Calculated properties

amorphous HfO2 with 6.7 OH per nm², reaction O-H* + HfCl4 → O-HfCl3* + HCl at a full inhibitor layer of hexafluoroacetylacetone (enol) (bound by Hhfac + OH* → C5HO2F6* + H2O; 2.5 per nm²), less one molecule per cell,, 1.19 nm² cell | ωB97M-V//r2SCAN+rVV10 (remark: not checked against measurements; one patch of a glass that a learned potential made; the reference layer relaxed to a lower form) | saddle-point energy relative to the isolated reactants: -0.99 eV | activation energy from the adsorbed state: 0.81 eV | transition-state destabilization by the inhibitor (positive if raised), inhibited minus uninhibited surface at their respective best sites: 0.62 eV | energy of the adsorbed products relative to the separated reactants: -1.19 eV | reaction energy from the separated reactants to the separated products: -0.59 eV
bare Ru(0001), reaction [C4H9S]* + HfCp2Me2 → Me* + [C4H9S]Hf(C5H5)2Me (HfCp2Me2 = bis(cyclopentadienyl)dimethylhafnium) at a full inhibitor layer of butanethiol (bound by BuSH → C4H9S* + ½ H2; 5.7 per nm²), 1.57 nm² cell | r2SCAN+rVV10 (remark: not checked against measurements; an inhibitor lifts off the surface, over an unknown barrier; from a constrained structure, not a true saddle) | saddle-point energy relative to the isolated reactants: 6.12 eV | activation energy from the adsorbed state: 6.68 eV
clean (100)-oriented TiN surface, reaction MoCl5 → MoCl4* + Cl* at a full inhibitor layer of isopropanol (bound by iPrOH → C3H7O* + ½ H2; 5.0 per nm²), 1.78 nm² supercell | optB88-vdW//r2SCAN+rVV10 (remark: not checked against measurements; from a constrained structure, not a true saddle) | saddle-point energy relative to the isolated reactants: -1.52 eV | transition-state destabilization by the inhibitor (positive if raised), inhibited minus uninhibited surface at their respective best sites: 3.54 eV
a-SiO2 with an OH site density of 4.1 sites/nm², reaction O-H* + Ru(EtCp)(NC4H4) → O-Ru(EtCp)* + pyrrole (Ru(EtCp)(NC4H4) = (ethylcyclopentadienyl)(pyrrolyl)ruthenium) at a full inhibitor layer of (dimethylamino)trimethylsilane (bound by SiMe3(NMe2) + H* → SiC3H9* + C2H7N; 2.8 per nm²), less one molecule per cell,, 1.45 nm² supercell | rev-vdW-DF2//r2SCAN+rVV10 (remark: not checked against measurements; from a constrained structure, not a true saddle; one patch of a glass that a learned potential made; the slab has a lower form; the top may be a constrained point on the way into the layer) | saddle-point energy relative to the isolated reactants: 0.49 eV | activation energy from the adsorbed state: 1.13 eV | transition-state destabilization by the inhibitor (positive if raised), inhibited minus uninhibited surface at their respective best sites: 0.90 eV
clean Cu(111), reaction [C4H10Si]H* + Ru(EtCp)2 → [C4H10Si]Ru(EtCp)* + EtCpH (Ru(EtCp)2 = bis(ethylcyclopentadienyl)ruthenium) at a full inhibitor layer of butylsilane (bound by SiH3(nBu) → SiC4H11* + ½ H2; 6.1 per nm²), less one molecule per cell,, 1.48 nm² supercell | r2SCAN+rVV10 (remark: not checked against measurements; from a constrained structure, not a true saddle; its electronic state is in doubt) | saddle-point energy relative to the isolated reactants: 5.39 eV | activation energy from the adsorbed state: 6.23 eV
O-precovered W(110) (θ = 0.5 ML, threefold hollows, 2×1 structure), reaction Hf(NMe2)4 → C8H23HfN4* + H* (by C-H scission, on the surface's metal atoms; Hf(NMe2)4 = tetrakis(dimethylamido)hafnium) at a full inhibitor layer of butanethiol (bound by BuSH → C4H9S* + ½ H2; 5.3 per nm²), 1.70 nm² supercell | rev-vdW-DF2//r2SCAN+rVV10 (remark: not checked against measurements; from a constrained structure, not a true saddle) | saddle-point energy relative to the isolated reactants: 3.51 eV | activation energy from the adsorbed state: 4.02 eV | transition-state destabilization by the inhibitor (positive if raised), inhibited minus uninhibited surface at their respective best sites: 5.41 eV
O-precovered Mo(110) (θ = 0.5 ML, threefold hollows, 2×1 structure), reaction [C4H9S]* + Ru(tmm)(CO)3 → [C4H9S]Ru(tmm)(CO)2* + CO (Ru(tmm)(CO)3 = tricarbonyl(trimethylenemethane)ruthenium) at a full inhibitor layer of butanethiol (bound by BuSH → C4H9S* + ½ H2; 5.0 per nm²), less one molecule per cell,, 1.82 nm² supercell | r2SCAN+rVV10 (remark: not checked against measurements; a higher saddle may lie on the way; an unconfirmed saddle; the reference layer relaxed to a lower form) | saddle-point energy relative to the isolated reactants: 1.75 eV | activation energy from the adsorbed state: 2.23 eV